Calculated properties

Pd2AuSnSb (P3m1), Al substituting for Sn, 1 in 6 by mBEEF -> density of states within about 0.4 eV of the Fermi level 0.366 states/eV per atom
orthorhombic HfRuNiZn (Pmmm) by HSE12 -> density of states within about 0.4 eV of the Fermi level 0.157 states/eV per atom, shear modulus (Hill average) 84.68 GPa, Young's modulus (Hill average) 220.1 GPa, Poisson's ratio (Hill average) 0.300
tetragonal LaYBi (I4/mmm), Sr_La, 1 in every 10 substituted by r2SCAN+SOC -> density of states within about 0.4 eV of the Fermi level 0.893 states/eV per atom
rhombohedral Al8C3N4 (R-3m), Si_C (6-fold site), 1 in every 9 substituted by DFT (PBEsol) -> density of states within about 0.4 eV of the Fermi level 0.111 states/eV per atom
D019 Ni3In, vanadium incorporated on the In sublattice, 25% V doping by HSE06 hybrid DFT (remark: doubtful: a missing or small moment may come from starting with too little spin, or none) -> density of states within about 0.4 eV of the Fermi level 0.400 states/eV per atom, net spin moment of the cell 0.000 μB, largest spin moment on one atom 0.000 μB
rhombohedral Mg3Y4Sn (R-3m), Ag_Mg (next to 3 Mg, 3 Sn and 8 Y), 1 in every 12 substituted by DFT (PBEsol) -> density of states within about 0.4 eV of the Fermi level 0.826 states/eV per atom
trigonal Mg3Y3IrCuZn (P3), O_i^0, 27-site supercell by DFT (PBEsol) -> density of states within about 0.4 eV of the Fermi level 0.702 states/eV per atom
hexagonal Mg14NbBi (P-6m2), V_Mg^0 (next to 1 Bi, 10 Mg and 1 Nb), 48-site supercell by OFR2 -> density of states within about 0.4 eV of the Fermi level 0.493 states/eV per atom
tetragonal MoRu2Si (P4/mmm), V_Mo^0, 32-site supercell by HSE06 hybrid DFT -> density of states within about 0.4 eV of the Fermi level 0.383 states/eV per atom
tetragonal TiPt8 (I4/mmm), Lu_Pt (next to 10 Pt and 2 Ti), 1 in every 24 substituted by MS-PBEl -> density of states within about 0.4 eV of the Fermi level 0.705 states/eV per atom
orthorhombic Ta2MoZnGa (Pmc21) by DFT (PBEsol) -> density of states within about 0.4 eV of the Fermi level 0.370 states/eV per atom
Ti2NbWCo2 (I4/mmm) by r2SCAN+rVV10 -> density of states within about 0.4 eV of the Fermi level 0.919 states/eV per atom
Ca4Fe4P4C3N (I4mm) by r2SCAN+rVV10 -> density of states within about 0.4 eV of the Fermi level 0.332 states/eV per atom, spin polarisation near the Fermi level -13.04 %, largest spin moment on one atom 1.912 μB, energy of mixing from CaFePN and CaFePC in the P4/nmm structure -9.003 meV/atom
Sr5Zn6 (Cmmm) by MS1 -> density of states within about 0.4 eV of the Fermi level 0.805 states/eV per atom
Co3Cu4 (R3m) by optB86b-vdW -> density of states within about 0.4 eV of the Fermi level 0.750 states/eV per atom, spin polarisation near the Fermi level -52.39 %, largest spin moment on one atom 1.568 μB
cubic MnNi3Se4 (P-43m) by HSE06 hybrid DFT (remark: doubtful: the average over energy may be far from the value at the Fermi level itself, and can even change the other way) -> density of states within about 0.4 eV of the Fermi level 0.385 states/eV per atom
Pd4Se (P-421c) by DFT (PBEsol) -> density of states within about 0.4 eV of the Fermi level 0.536 states/eV per atom
monoclinic Sr3YPt8 (Cm) by OFR2 -> density of states within about 0.4 eV of the Fermi level 0.594 states/eV per atom
orthorhombic Ti2MoC3 (Pnma) by optB88-vdW -> density of states within about 0.4 eV of the Fermi level 0.353 states/eV per atom
rhombohedral NbMo7 (R-3m) by r2SCAN meta-GGA -> density of states within about 0.4 eV of the Fermi level 0.512 states/eV per atom
orthorhombic Sc25Cd2N27 (Immm), two dopants in close proximity by DFT (PBEsol) -> density of states within about 0.4 eV of the Fermi level 0.208 states/eV per atom, interaction energy of the pair (negative for attraction) 0.055 eV
CoAg3TiAl3 (P2) by DFT (PBEsol) -> density of states within about 0.4 eV of the Fermi level 0.531 states/eV per atom
trigonal Sr2Cu3Al6 (P31m) by r2SCAN meta-GGA -> density of states within about 0.4 eV of the Fermi level 0.408 states/eV per atom
InB4Sb5 (Cm), neutral Sb vacancy (next to 3 B), 30-atom cell by r2SCAN meta-GGA -> density of states within about 0.4 eV of the Fermi level 0.142 states/eV per atom
Ge7C5 (Cm) by r2SCAN+rVV10 (remark: doubtful) -> density of states within about 0.4 eV of the Fermi level 0.109 states/eV per atom
tetragonal Mn2Pd9Ag (P4/mmm), V_Mn^0, 48-site supercell by BEEF-vdW -> density of states within about 0.4 eV of the Fermi level 0.917 states/eV per atom, spin polarisation near the Fermi level -5.62 %, net spin moment of the cell 35.88 μB, largest spin moment on one atom 4.009 μB
ZrAuZn4 (P6/mmm), neutral Zr vacancy, 36-atom cell by HSE06 hybrid DFT -> density of states within about 0.4 eV of the Fermi level 0.320 states/eV per atom
orthorhombic ZrTiPt2Si2 (Pmc21) by DFT-LDA (remark: doubtful: the average over energy may be far from the value at the Fermi level itself, and can even change the other way) -> density of states within about 0.4 eV of the Fermi level 0.398 states/eV per atom
orthorhombic CaPd2Sn (Pmmn) by DFT (PBEsol) -> density of states within about 0.4 eV of the Fermi level 0.424 states/eV per atom
orthorhombic Mo2C by rMGGAC -> density of states within about 0.4 eV of the Fermi level 0.550 states/eV per atom
tetragonal Mg6InSn (P4/mmm) by TM (remark: doubtful) -> density of states within about 0.4 eV of the Fermi level 0.437 states/eV per atom
cubic FeIr3 (Pm-3m) by DFT (PBEsol) (remark: doubtful: the cells may be in different spin or electronic states, so their differences needn't come from the stated change) -> density of states within about 0.4 eV of the Fermi level 1.208 states/eV per atom, spin polarisation near the Fermi level 2.46 %, largest spin moment on one atom 0.753 μB